Computed values

amorphous InGaZnO4, Ga atom (bonded to 5 O; to 4 O without the defect; 3.04 Å from the defect) at interstitial H (charge -1; as H on metal; nearest metals Ga at 1.7 Å, Zn at 1.7 Å, Ga at 3.0 Å, In at 3.3 Å and Ga at 3.4 Å) by LAK on r²SCAN geometries (remark: such values missed their lab check; a learned potential made the glass; the structure isn't a minimum in HSE06; usually not the lowest form at this charge) -> C_Q(⁷¹Ga) 19.7 MHz
dried amorphous SiO2, with strained, exposed Si and 1.4 free OH per nm², reaction O-H* + HfCl4 → O-HfCl3* + HCl at a full inhibitor layer of aniline (bound by aniline → C6H6N* + H*; 1.4 per nm²), 1.45 nm² cell by r²SCAN+rVV10 (remark: not checked against measurements; one patch of a glass that a learned potential made; the slab has a lower form) -> apparent barrier (transition state vs. separated reactants) -0.59 eV, activation energy from the adsorbed state 0.60 eV, TS energy on the inhibited surface relative to that on the uninhibited surface, each at its best site -0.27 eV, reaction energy from the separated reactants to the adsorbed products -1.05 eV, reaction energy from the separated reactants to the separated products -0.50 eV